Li5HF4 (R-3m, No. 166), neutral V_Li (site 2 of 3), 40-site supercell by DFT-r2SCAN => average outward displacement of the defect's nearest neighbors 0.105 angstrom, largest displacement of a host atom 0.161 angstrom
Pb8SSe7 (Pmmm), neutral Pb vacancy (site 2 of 4), 32-atom cell by DFT-r2SCAN => average outward displacement of the defect's nearest neighbors 0.031 angstrom, largest displacement of a host atom 0.145 angstrom
Sc6As3SeS2 (C2/m, No. 12), neutral V_Sc (next to 3 As and 3 S), 36-site supercell by DFT-r2SCAN => average outward displacement of the defect's nearest neighbors 0.031 angstrom, largest displacement of a host atom 0.089 angstrom
TaNb2WS8 (R3m, No. 160), neutral V_S (site 6 of 8), 36-site supercell by r2SCAN+D3(BJ) => average outward displacement of the defect's nearest neighbors 0.197 angstrom, largest displacement of a host atom 0.487 angstrom
ScRu2P2 (I4/mmm, No. 139), neutral V_Sc, 25-site supercell by DFT-r2SCAN => average outward displacement of the defect's nearest neighbors 0.011 angstrom, largest displacement of a host atom 0.071 angstrom
Rb4CuSi2O7 (P-1), neutral O vacancy (site 4 of 4), 28-atom cell by DFT-HSE06 => average outward displacement of the defect's nearest neighbors -0.043 angstrom, largest displacement of a host atom 0.221 angstrom
La2Pd4InAl3 (C222, No. 21), neutral In_La, 30-site supercell by DFT-r2SCAN => average outward displacement of the defect's nearest neighbors -0.032 angstrom, largest displacement of a host atom 0.158 angstrom
GaBNP, neutral V_Ga in a sheet, 32-site supercell by DFT-PBEsol (remark: doubtful: the result may have an error that comes from the set-up or the analysis) => average outward displacement of the defect's nearest neighbors 0.316 angstrom
CaCdI4 (C2/m, No. 12), neutral I_Ca, 36-site supercell by r2SCAN+D3(BJ) => average outward displacement of the defect's nearest neighbors 0.206 angstrom, largest displacement of a host atom 0.220 angstrom
NbVAl6 (P4/mmm, No. 123), neutral v_Al (next to 8 Al and 4 V), 32-site supercell by DFT-r2SCAN => average outward displacement of the defect's nearest neighbors -0.016 angstrom, largest displacement of a host atom 0.078 angstrom
HfTaVC2 (R3m), neutral Hf vacancy, 35-atom cell by DFT-r2SCAN => average outward displacement of the defect's nearest neighbors -0.005 angstrom, largest displacement of a host atom 0.083 angstrom
Zr2N2O (I4/mmm), neutral N vacancy, 25-atom cell by DFT-r2SCAN => average outward displacement of the defect's nearest neighbors 0.075 angstrom, largest displacement of a host atom 0.077 angstrom
LaAg2Zn (R-3m, No. 166), neutral V_Zn, 32-site supercell by DFT-r2SCAN => average outward displacement of the defect's nearest neighbors -0.031 angstrom, largest displacement of a host atom 0.077 angstrom
double perovskite LiLa2MoO6, neutral V_Mo, 40-site supercell by DFT-HSE06 => average outward displacement of the defect's nearest neighbors 0.190 angstrom, largest displacement of a host atom 0.613 angstrom
NaBa4B3N6 (Im-3m, No. 229), neutral Na_Ba, 28-site supercell by DFT-r2SCAN => average outward displacement of the defect's nearest neighbors 0.032 angstrom, largest displacement of a host atom 0.161 angstrom
YbAl2Ge2 (P-3m1, No. 164), neutral V_Yb, 30-site supercell by DFT-r2SCAN => average outward displacement of the defect's nearest neighbors -0.042 angstrom, largest displacement of a host atom 0.051 angstrom
Nb4ZnSi (P4/mcc), neutral Zn-on-Si antisite, 24-atom cell by DFT-r2SCAN => average outward displacement of the defect's nearest neighbors 0.017 angstrom, largest displacement of a host atom 0.026 angstrom
MgSn2 (R32, No. 155), neutral Sn_Mg, 24-site supercell by DFT-PBEsol => average outward displacement of the defect's nearest neighbors 0.017 angstrom, largest displacement of a host atom 0.121 angstrom
Zn8SSeTe6 (Pmm2, No. 25), neutral V_Te (site 2 of 3), 32-site supercell by DFT-r2SCAN => average outward displacement of the defect's nearest neighbors -0.099 angstrom, largest displacement of a host atom 0.880 angstrom
Mg15Mn (P-6m2, No. 187), neutral V_Mg (site 5 of 5), 48-site supercell by DFT-PBEsol => average outward displacement of the defect's nearest neighbors -0.039 angstrom, largest displacement of a host atom 0.132 angstrom
MgHf4InN2 (P-6m2, No. 187), neutral Hf_In, 32-site supercell by DFT-r2SCAN => average outward displacement of the defect's nearest neighbors 0.011 angstrom, largest displacement of a host atom 0.055 angstrom
Au3In2Sb (C2/m, No. 12), neutral Sb_Au (site 2 of 2), 36-site supercell by DFT-r2SCAN => average outward displacement of the defect's nearest neighbors 0.112 angstrom, largest displacement of a host atom 0.205 angstrom
MnRh4NiGa2 (P4/mmm, No. 123), neutral V_Ga (site 1 of 2), 32-site supercell by DFT-PBEsol => average outward displacement of the defect's nearest neighbors -0.067 angstrom, largest displacement of a host atom 0.067 angstrom
VFeRh14 (P4/mmm, No. 123), neutral Fe_Rh (site 2 of 5), 32-site supercell by DFT-r2SCAN => average outward displacement of the defect's nearest neighbors -0.005 angstrom, largest displacement of a host atom 0.011 angstrom